Calculated properties

- SiF2N(CH3)2* dissociation into SiFN(CH3)2* and F* on the Si-terminated C49-TiSi2(021) surface (a < c < b): r²SCAN+rVV10//rev-vdW-DF2 (remark: not checked against measurements) reaction energy (each species adsorbed separately) 0.03 eV
- bare Cu(111) surface, reaction Ru(tmm)(CO)3 → Ru(tmm)(CO)2* + CO* (Ru(tmm)(CO)3 = tricarbonyl(trimethylenemethane)ruthenium) at a full inhibitor layer of pivalic acid (bound by tBuCOOH → C5H9O2* + ½ H2; 3.4 per nm²), 1.48 nm² cell, gas at 10 Pa: transition-state theory on r²SCAN+rVV10 (remark: not checked against measurements; an unconfirmed saddle; the inhibitors move aside, over an unknown barrier; the product can fall back, so it assumes a further step that takes 1 s; with estimated vibrations) log10 of the net rate per site in s⁻¹, ignoring competing reactions (150 °C) -20.1, log10 of the net rate per site in s⁻¹, ignoring competing reactions (250 °C) -18.8, log10 of the net rate per site in s⁻¹, ignoring competing reactions (350 °C) -17.9
- rocksalt MgO, B at an interstitial site (B(i)), in the lowest form on its migration path: DFT-HSE06 (remark: not checked against measurements) relaxation volume (charge +3, Fermi level at the valence band top) 16.8 Å³, relaxation volume (charge +3, Fermi level at the conduction band bottom) 47.7 Å³
- gas-phase dissociation SnMe3(NHMe) → SnMe2(NHMe) + CH3: PBE0-D3(BJ)//ωB97X-D3(BJ) (remark: not checked against measurements) bond dissociation energy at 0 K 2.72 eV
- 8-formula-unit anatase TiO2 cell containing 1 Ba_Ti and 2 F_O, lowest arrangement found, stress-free, space group P-42m, the ideal anatase cell's axes a ≤ b, single domain at 0 K and fixed strain: DFT (LDA) (remark: the same calculation in r2SCAN+rVV10 missed its lab check) permittivity between fields of ±1 MV/cm (along b) 40.4, polarization induced by 1 MV/cm (along b) 3.49 μC/cm², energy density stored at 1 MV/cm (along b) 1.73 J/cm³
- dissociative electron attachment to gas-phase As(O)H2 yielding H⁻ and As(O)H: PBE0-D3(BJ)//ωB97X-D3(BJ) (remark: not checked against measurements) thermochemical threshold energy at 0 K 1.20 eV
- Al(Me-amd)Cl adsorbed on Al-terminated RuAl(100), Me-amd: N,N'-dimethylacetamidinate: r²SCAN+rVV10//rev-vdW-DF2 (remark: the same calculation in rev-vdW-DF2 missed its lab check) formation energy (against Al(s), CH4(g), NH3(g), HCl(g) and H2(g)) 1.63 eV
- P on S's site in free-standing monolayer SnS (puckered): dielectric-dependent range-separated hybrid r²SCAN (remark: such values missed their lab check) transition level above valence band (+1/0) 1.08 eV, transition level below conduction band (+1/0) 2.00 eV, transition level relative to the vacuum level (+1/0) -4.59 eV, transition level above valence band (0/-1) 1.15 eV, transition level below conduction band (0/-1) 1.94 eV, transition level relative to the vacuum level (0/-1) -4.52 eV
- Ru_i in amorphous TiO2, charge 0, mean over cells: DFT-r2SCAN (remark: not checked against measurements; a learned potential made the glass; a saddle is unconfirmed) barrier to migrate 10 Å from its lowest site 2.13 eV
- Sn on S's site in free-standing monolayer 1T-SnS2: DFT-HSE06 (remark: a further charge may be stable) highest stable charge 2 e, lowest stable charge 0.00 e
- organosilicate glass (SiCOH) with 25% of the bridging O atoms replaced by CH2 (Si32C16O48H32 supercell), one N2 molecule: PBE0-D3(BJ) on r²SCAN+rVV10 geometries (remark: not checked against measurements; the glass is a bond-switching model; in some cells the top is approximate, as no saddle converged) barrier to permeation (highest point of the easiest path through the glass, relative to the free gas, median over 5 cells) 0.57 eV, barrier to diffusion (highest point of the easiest path through the glass, relative to the lowest site, median over 5 cells) 0.85 eV
- V_O defect in the interface region of a-Al2O3 on a-InGa3Zn2O8, 6.3 Å into the amorphous InGa3Zn2O8 from interface 1, at a site bonded to 1 Ga + 2 In + 1 Zn: DFT-HSE06 (remark: one site in one model; shallow levels aren't counted; a lower structure may be missing) stable charge across the gap of amorphous InGa3Zn2O8 2 e